* ScB5P6 in P-62m, No. 189, keeping the AlB5P6 lattice: PBE+D3(BJ) (remark: doubtful) DOS near EF (about ±0.4 eV) 0.121 states/eV per atom
* SnTi2TaSe8 in P2/m, No. 10: r2SCAN+D3(BJ) (remark: doubtful) DOS near EF (about ±0.4 eV) 0.289 states/eV per atom
* Al2InNiBe2 in Pm, No. 6, under 12 GPa: LDA DOS near EF (about ±0.4 eV) 0.323 states/eV per atom
* TiAl3C3 in P63/mmc: LAK DOS near EF (about ±0.4 eV) 0.216 states/eV per atom
* rock-salt mercury telluride in Fm-3m, No. 225, P3121 before optimization: PBEsol (remark: doubtful: the cell's symmetry or starting geometry may have kept it from a lower structure) DOS near EF (about ±0.4 eV) 0.512 states/eV per atom
* RuCo3Si8 in R-3m, at 2 GPa: r²SCAN DOS near EF (about ±0.4 eV) 0.316 states/eV per atom
* SnTiSe4 in P-3m1: LDA DOS near EF (about ±0.4 eV) 0.298 states/eV per atom
* ordered WReS0.5Se3.5 in Pm, No. 6, uniaxial [100] strain of +1.2%: rVV10 DOS near EF (about ±0.4 eV) 0.389 states/eV per atom, E(ε) − E(0) 1.018 meV per atom, σ_uniaxial (tensile > 0) 1.403 GPa
* Cr3Zr4N7 in C2/m, No. 12, uniaxial [100] strain of -3%: LDA DOS near EF (about ±0.4 eV) 0.333 states/eV per atom, spin polarization ratio near the Fermi energy 0.64 %, largest single-site spin moment (m_max) 2.721 μB
* VNbN2 in P-6m2, No. 187: PBE DOS near EF (about ±0.4 eV) 0.178 states/eV per atom, energy relative to the Pmm2 ordering 0.107 meV per atom
* ordered MnSe0.5Te0.5 in R3m, No. 160, spin-unpolarized: PBE (remark: doubtful) DOS near EF (about ±0.4 eV) 1.585 states/eV per atom
* Sn3WSTe7 in Pm, No. 6: r²SCAN DOS near EF (about ±0.4 eV) 0.440 states/eV per atom